{"formula": "interface between Os3Ta and a-SiO2", "xc": "r2SCAN with HSE06 band edges", "remark": "a learned potential made the glass; doubtful", "φ_Bp [eV]": 4.955}
{"formula": "epitaxial SrZr0.75Ti0.25O3 gate dielectric on Ge(001), with 0 added O atoms", "xc": "r2SCAN with dielectric-dependent hybrid r2SCAN band edges", "remark": "this method failed its lab check", "valence band offset (barrier for holes) [eV]": 3.46, "internal photoemission threshold [eV]": 1.66}
{"formula": "interface between crystalline HfWC2 and a-Al2O3, with 7 interfacial O atoms per nm²", "xc": "r2SCAN with HSE06 band edges", "remark": "a learned potential made the glass; doubtful", "φ_Bp [eV]": 3.712}
{"formula": "interface between largely disordered HfRu and a-HfO2, with 7 interfacial O atoms per nm²", "xc": "r2SCAN with HSE06 band edges", "remark": "a learned potential made the glass; doubtful", "φ_Bp [eV]": 3.941}
{"formula": "interface between HfIr and a-ZrO2", "xc": "r2SCAN with HSE06 band edges", "remark": "a learned potential made the glass; doubtful", "φ_Bp [eV]": 4.081}
{"formula": "interface between Ir3Zr and a-SiO2", "xc": "r2SCAN with HSE06 band edges", "remark": "a learned potential made the glass; doubtful", "φ_Bp [eV]": 4.905}
{"formula": "interface between crystalline Zr3AlC4 and a-ZrO2", "xc": "r2SCAN with HSE06 band edges", "remark": "a learned potential made the glass; doubtful", "φ_Bp [eV]": 4.205}
{"formula": "interface between Mo3Co and a-HfO2", "xc": "r2SCAN with HSE06 band edges", "remark": "a learned potential made the glass; doubtful", "φ_Bp [eV]": 3.944}
{"formula": "interface between crystalline W3TiC4 and a-Al2O3", "xc": "r2SCAN with HSE06 band edges", "remark": "a learned potential made the glass; doubtful", "φ_Bp [eV]": 4.087}
{"formula": "largely disordered AlPb on amorphous Al2O3 with 4.5 O/nm² between them", "xc": "r2SCAN with HSE06 band edges", "remark": "a learned potential made the glass; doubtful", "φ_Bp [eV]": 4.003}
{"formula": "amorphous Hf0.9Er0.1O1.95 on 4H-SiC", "xc": "r2SCAN with hybrid band edges", "remark": "a learned potential made the glass; 4f levels left out", "valence band offset (barrier for holes) [eV]": 2.109}
{"formula": "interface between crystalline Zr3HfN4 and a-Al2O3, with 4.5 interfacial O atoms per nm²", "xc": "r2SCAN with HSE06 band edges", "remark": "a learned potential made the glass; doubtful", "φ_Bp [eV]": 3.99}
{"formula": "Pb3Al on amorphous HfO2", "xc": "r2SCAN with HSE06 band edges", "remark": "a learned potential made the glass; doubtful", "φ_Bp [eV]": 4.122}
{"formula": "IrNi on amorphous SiO2", "xc": "r2SCAN with HSE06 band edges", "remark": "a learned potential made the glass; doubtful", "φ_Bp [eV]": 4.627}
{"formula": "a-Al0.5Sc0.5O1.09N0.27 gate dielectric on GaN", "xc": "r2SCAN with hybrid band edges", "remark": "a learned potential made the glass", "valence band offset (barrier for holes) [eV]": 0.13}
{"formula": "Au3Ni on amorphous Al2O3", "xc": "r2SCAN with HSE06 band edges", "remark": "a learned potential made the glass; doubtful", "φ_Bp [eV]": 3.403}
{"formula": "interface between CoOs and a-Al2O3", "xc": "r2SCAN with HSE06 band edges", "remark": "a learned potential made the glass; doubtful", "φ_Bp [eV]": 3.736}
{"formula": "a-Ga0.7Si0.3O1.65 gate dielectric on 4H-SiC", "xc": "r2SCAN with hybrid band edges", "remark": "a learned potential made the glass", "valence band offset (barrier for holes) [eV]": 2.938}
{"formula": "Ti3Mn on amorphous HfSiO4", "xc": "r2SCAN with HSE06 band edges", "remark": "a learned potential made the glass; doubtful", "φ_Bp [eV]": 4.869}
{"formula": "crystalline Ta3Pt on amorphous HfO2 with 2 O/nm² between them", "xc": "r2SCAN with HSE06 band edges", "remark": "a learned potential made the glass; doubtful", "φ_Bp [eV]": 3.953}
{"formula": "a-Zn0.9Ge0.1O1.1 gate dielectric on GaN", "xc": "r2SCAN with hybrid band edges", "remark": "a learned potential made the glass", "valence band offset (barrier for holes) [eV]": 0.496}
{"formula": "interface between largely disordered Ca3Mo and a-ZrO2", "xc": "r2SCAN with HSE06 band edges", "remark": "a learned potential made the glass; doubtful", "φ_Bp [eV]": 4.363}
{"formula": "interface between crystalline MoTa and a-Al2O3, with 7 interfacial O atoms per nm²", "xc": "r2SCAN with HSE06 band edges", "remark": "a learned potential made the glass; doubtful", "φ_Bp [eV]": 3.58}
{"formula": "a-Zn0.8Si0.2O0.73N0.31 gate dielectric on GaN", "xc": "r2SCAN with hybrid band edges", "remark": "a learned potential made the glass", "valence band offset (barrier for holes) [eV]": 0.025}
{"formula": "interface between crystalline Ta3TiN4 and a-ZrO2, with 7 interfacial O atoms per nm²", "xc": "r2SCAN with HSE06 band edges", "remark": "a learned potential made the glass; doubtful", "φ_Bp [eV]": 3.133}
{"formula": "a-Zr0.9Ga0.1O1.95 gate dielectric on GaN", "xc": "r2SCAN with hybrid band edges", "remark": "a learned potential made the glass", "valence band offset (barrier for holes) [eV]": 1.063}
{"formula": "Sr3Ta on amorphous HfO2", "xc": "r2SCAN with HSE06 band edges", "remark": "a learned potential made the glass; doubtful", "φ_Bp [eV]": 4.569}
{"formula": "interface between crystalline W3Tc and a-Al2O3, with 4.5 interfacial O atoms per nm²", "xc": "r2SCAN with HSE06 band edges", "remark": "a learned potential made the glass; doubtful", "φ_Bp [eV]": 3.888}
{"formula": "interface between crystalline Mo3NbN4 and a-Al2O3, with 7 interfacial O atoms per nm²", "xc": "r2SCAN with HSE06 band edges", "remark": "a learned potential made the glass; doubtful", "φ_Bp [eV]": 3.863}
{"formula": "interface between Sn3Ta and a-ZrO2", "xc": "r2SCAN with HSE06 band edges", "remark": "a learned potential made the glass; doubtful", "φ_Bp [eV]": 3.618}
{"formula": "monolayer Bi2Se3 supported on TiS2", "xc": "r2SCAN+rVV10 with HSE06 band edges", "remark": "this method failed a lab check: a barrier's change between two contacts, against spectra", "φ_Bp [eV]": 0.547}
{"formula": "a-HfZnO3 gate dielectric on 4H-SiC", "xc": "r2SCAN with hybrid band edges", "remark": "a learned potential made the glass", "valence band offset (barrier for holes) [eV]": 1.979}